Simulation summary

* molybdenum disilicide in I4/mmm, C11b-type, sheared along [100] on the (011) plane, remaining stresses relaxed to zero: DFT (PBEsol) (remark: not checked against measurements; in r2SCAN an instability sets in before the peak) engineering shear strain at the peak stress 18.5 %
* the gas-phase reaction IrCp(CO)(NMe3) → IrCp(NMe3) + CO: PBE0-D3(BJ) Ir-C distance to the leaving ligand in the reactant 1.802 Å, total Wiberg-Mayer bond order to the leaving ligand 1.37, relaxed force constant of the bond that breaks 501 N/m, Bader charge on the leaving ligand in the reactant -0.34 e, electronic dissociation energy to unrelaxed fragments 336 kJ/mol
* clean Ru(0001), ordered monolayer of the carboxylic acid C12H24O3 (R-COOH → RCOO* + ½ H2, R = 11-hydroxyundecyl), areal density 4.54 nm⁻², 2-molecule supercell: rev-vdW-DF2 (remark: not checked against measurements) reaction energy per molecule (from the uncoated surface and the gas, negative if favourable) -2.26 eV, reaction energy per area (from the uncoated surface and the gas, negative if favourable) -10.2 eV/nm², work function of the uncoated surface 5.34 eV
* isolated Cl⁰–Mn⁰ atom pair, lowest-energy spin-unrestricted solution found: scalar-relativistic ωB97M-V (remark: unlike r2SCAN's) net number of unpaired spins (1.8 Å apart) 4
* bare InP(110), F atom (bonded to In of the surface) of reacted XeF2 (split into Xe (with no bond to the surface), F (on P) and F (on In)), coverage 0.68 per nm²: r²SCAN ΔSCF on r²SCAN+rVV10 geometries (remark: not checked against measurements; other products may be lower) core-level F 1s binding-energy shift (relative to F bonded to Xe in gaseous XeF2) -3.85 eV, initial-state part of the F 1s shift (relative to F bonded to Xe in gaseous XeF2) -2.24 eV, final-state (screening) part of the F 1s shift (relative to F bonded to Xe in gaseous XeF2) -1.61 eV
* adsorbed CHCHCHCHCHC on N/Ti-terminated TiN(100): rev-vdW-DF2 (remark: this method missed its lab check) formation energy (against CH4(g) and H2(g)) 8.49 eV
* OSiO on MnP-type RhSi(011), Si-terminated, in the b < a < c axis setting: RPBE//rev-vdW-DF2 (remark: the same calculation in rev-vdW-DF2 missed its lab check) formation energy (against H2O(g), SiH4(g) and H2(g)) -1.84 eV
* single interstitial Ca atom in a-Al$_{2}$O$_{3}$, charge: +2, configurational average over supercells: DD-PBE0 on r²SCAN geometries (remark: not checked against measurements; a learned potential made the glass; may be too low, as a lower state was found) barrier to migrate 10 Å from its lowest site 3.96 eV
* gas-phase reaction RuCp(dmpd) + NH3 → Ru(dmpd)(NH2) + CpH, dmpd: 2,4-dimethylpentadienyl: CCSD(T)//PBE0-D3(BJ) (remark: not checked against measurements; the saddle lies below the separated products; the barrier from the reactants' complex may be much higher) activation enthalpy at 298 K (one step, from separated reactants) 190.4 kJ/mol
* the third intermediate in the aqueous cleavage of the Si-N bond of Si(OH)3-NH2 (a cluster model of silicon nitride) by OH⁻, 1 further explicit water, etchant at 1 mol/L, associative path; at this point: adduct: B3LYP-D4/C-PCM Si-N distance (bond to the leaving group) 2.096 Å
* exchange reaction TiBr$_{4}$(g) + SiH$_{2}$I$_{2}$(g) → TiBr$_{3}$I(g) + SiH$_{2}$BrI(g): ωB97X-D3(BJ) Ti-Br distance (reacting bond in the first reactant) 2.30 Å, Ti-Br Mayer bond order (reacting bond in the first reactant) 1.24, Hirshfeld charge on the Ti in the first reactant 0.30 e, Si-I distance (reacting bond in the second reactant) 2.41 Å, Si-I Mayer bond order (reacting bond in the second reactant) 1.18, Hirshfeld charge on the Si in the second reactant 0.24 e
* beta-silicon nitride, Ag substitutional on Si (AgSi): r²SCAN with HSE06 band edges (remark: an unsure finite-size correction) zero phonon line (hole capture at charge -3) 3.43 eV, relaxation energy (hole capture at charge -3) 0.71 eV, mean phonon energy (hole capture at charge -3) 79 meV, lower bound on the Huang Rhys factor (hole capture at charge -3) 9.0, classical barrier to nonradiative capture (hole capture at charge -3) 2.61 eV, emission width at 300 K (hole capture at charge -3) 0.58 eV
* gaseous TaCl4(OH), name: tetrachloro(hydroxo)tantalum: r²SCAN-D4//ωB97X-D3(BJ) (remark: not checked against measurements) vertical ionization energy 10.51 eV, adiabatic ionization energy 9.83 eV, vertical electron affinity 1.80 eV, adiabatic electron affinity 2.08 eV, anion vertical detachment energy 2.38 eV
* Al(N(CH3)2)3 adsorbed on Al-terminated θ-CuAl2(001): rev-vdW-DF2 (remark: this method missed its lab check) adsorption energy (negative if bound) -2.69 eV, formation energy (against Al(s), CH4(g), NH3(g) and H2(g)) 2.29 eV
* HBr on Si-terminated Mo$_{5}$Si$_{3}$(110): detailed balance with unit sticking on optB88-vdW//rev-vdW-DF2 (remark: the same calculation in rev-vdW-DF2 missed its lab check on binding energies) log10 of the desorption rate constant in s⁻¹ (200 °C) 10.8, log10 of the desorption rate constant in s⁻¹ (300 °C) 11.4, log10 of the desorption rate constant in s⁻¹ (400 °C) 11.8
* alpha-Ga2O3 in R-3c, interstitial Li, with the pure elements as reservoirs: rev-vdW-DF2 with HSE06 band edges (remark: a lower state may be missing; not checked against measurements) formation energy with Fermi level in mid gap -1.78 eV, most stable charge with Fermi level in mid gap 1 e